Calculated properties

LDA run on MoPt₄V (C2/m, No. 12), (100) surface plane, 16.8 Å thin film finished: work function = 5.4 eV
WC run on MnNiTe₂ (P3̄m1, No. 164), (101̄0) surface plane, 3.5 Å thin film finished: magnetic moment = 1.0 μB per atom